First-principles data

trigonal BaBi2O6 (P-31m)
functional: HSE06
calculated band gap: 2.81 eV
lab value: optical gap 2.6 eV (diffuse reflectance)

orthorhombic Gd3AlO6 (Cmc21)
functional: HSE06, on the structure from r2SCAN, of the electrons alone, at long wavelengths
birefringence: 0.018
refractive index: 1.918

tetragonal Fe2Pt (I4/mmm)
functional: r²SCAN
net magnetic moment: 2.14 μB/atom

tetragonal RuNb7Si8O32 (I-42m)
functional: r²SCAN
bulk modulus: 213 GPa

tetragonal CoNiGa2 (P4/mmm), (102) slab
functional: r²SCAN
work function: 4.71 eV

Ti2Ni21B6 (Fm-3m), no spin
functional: r²SCAN
formation energy: -0.36 eV/atom

niobium indium carbide MAX phase, (0001) slab
functional: RPBE
adsorption energy of H by RPBE: -1.02 eV
adsorption energy of N by RPBE: -2.07 eV
adsorption energy of H less that of N by RPBE: 1.05 eV

orthorhombic TaNb2B4 (Immm), Cu in an interstitial position (Cu_i)
functional: r²SCAN
binding energy of one added Cu atom: -8.36 eV
volume that one added Cu atom takes up: 19.2 Å³
change of the cell's net moment with one Cu atom added: 0.00 μB

monoclinic MgInF5 (C2/c)
functional: r²SCAN
volume: 14.3 Å³/atom

orthorhombic BeSiN2 (Pna21)
functional: r2SCAN+rVV10
density: 3.25 g/cm³
energy above competing phases: -152 meV/atom
cohesive energy: 6.02 eV/atom
lab value: density 3.24 g/cm³ (298 K, X-ray)

monoclinic Ba2Ag2Te3 (C2/m)
functional: r²SCAN
density: 6.12 g/cm³
energy above competing phases: 32 meV/atom
cohesive energy: 3.61 eV/atom

tetragonal Ba8Ta7ReO16N8 (P4mm)
functional: HSE06
calculated band gap: 1.15 eV

triclinic KNaSe2O7 (P-1)
functional: r²SCAN
electronic permittivity by r2SCAN: 2.54

monoclinic ZrNbO4F (Cc)
functional: HSE06
calculated least direct gap: 4.77 eV

SnTe2 (P-3m1)
functional: r2SCAN+rVV10
volume: 30.9 Å³/atom

beta-bismuth tetratitanate
functional: HSE06+D3
calculated least direct gap: 4.04 eV
calculated band gap with spin-orbit coupling: 3.48 eV
density: 6.51 g/cm³
energy above competing phases: 1 meV/atom
lab value: Bi2Ti4O11 (C2/c): density 6.1 g/cm³ (single crystal, pycnometric); Bi2Ti4O11 (monoclinic, C2/c): optical gap 3.24 eV (powder, UV-Vis diffuse reflectance)

tetragonal SrAc5Se8 (I-4)
functional: r2SCAN+rVV10
formation energy: -2.36 eV/atom

tetragonal Sr3Zr2O7 (I4/mmm), start: r²SCAN, carriers: electrons
functional: G0W0@r2SCAN, with spin-orbit coupling where it matters, averaged at 300 K, over all directions
mean electron mass by G0W0: 0.53 mₑ

trigonal SrCu2GeS4 (P3221), (01-14) slab
functional: r²SCAN
surface energy: 0.60 J/m2

monoclinic La6Ir3Pt (P21/m)
functional: r2SCAN, with the LDA for the positron
positron lifetime in the perfect crystal: 230 ps

monoclinic Na6Ni3MnSb2O12 (P2)
functional: r2SCAN+U
remark: the magnetic order is undecided
largest atomic moment: 4.25 μB
magnetisation: 0.13 T
lead of parallel spins over the best other order: -1 meV per magnetic atom

orthorhombic La2Rh3Si5 (Ibam)
functional: r²SCAN
energy of the cheapest swap of two unlike atoms: 0.90 eV

tetragonal NaCuTe (P4/nmm)
functional: HSE06
calculated band gap: 1.64 eV

orthorhombic RbErZnSe3 (Cmcm), Cu dopant on a Zn site (Cu_Zn)
functional: r2SCAN+rVV10, against HSE06's band edges
remark: 4f levels left out
defect's deepest level, from the nearer band edge: 1.02 eV
dopant acceptor level above the valence-band top: 1.02 eV

triclinic VSe2Br2 (P-1)
functional: r2SCAN+rVV10
formation energy: -0.74 eV/atom

cubic Zn4OS3 (P-43m)
functional: r²SCAN
density: 4.47 g/cm³
energy above competing phases: 79 meV/atom
cohesive energy: 3.27 eV/atom

6H-SiC (P63mc), Pd on Si's site
functional: the study of a defect (r2SCAN, against HSE06's band edges)
defect's formation energy in mid-gap, under the growth that favours it: 5.65 eV
defect's formation energy in mid-gap on its cheapest site, under the growth that favours it: 5.65 eV

orthorhombic MgZn2O3 (Cmc21)
functional: r²SCAN
electronic permittivity by r2SCAN: 3.62

MnP-type nickel monosilicide (Pnma), Mg in dilute solid solution
functional: r²SCAN
heat of solution of Mg: 0.25 eV
heat of solution of Mg at saturation: 0.71 eV
change of volume by one atom of Mg: 3.8 Å³

rhombohedral Pt2Se3 (R-3m)
functional: r2SCAN+rVV10
shear modulus: 34 GPa
Young's modulus: 86 GPa

monoclinic InSn2S4 (P21/m)
functional: r2SCAN+rVV10
formation energy: -0.56 eV/atom

Ba12Sr4Ti15GeO48 (Cm)
functional: r2SCANh
net magnetic moment: 0.00 μB/atom